Q: What does N12 give for CdBeO2 [P-4m2]?
A: The relative energy E_rel (reference: Pmn21 structure) is 84.41 meV atom⁻¹.